First-principles data

Calculations on CuHfTaS₅ (space group P2₁/m) with r²SCAN+rVV10 (remark: or more) yield an electron effective mass in the heaviest direction of 50 mₑ.